{"compound": "Ce₃Ga₄Cl", "space_group": "I4/mcm, #140", "method": "DFT (r2SCAN)", "interband ε2 at 3 eV": 12, "interband ε2 at 5 eV": 8.2}
{"compound": "LaRuSn₂", "space_group": "Cmcm, #63", "method": "DFT (r2SCAN)", "interband ε2 at 0.5 eV": 48, "interband ε2 at 0.75 eV": 31, "interband ε2 at 1 eV": 25, "interband ε2 at 1.25 eV": 20, "interband ε2 at 1.5 eV": 16, "interband ε2 at 2 eV": 11}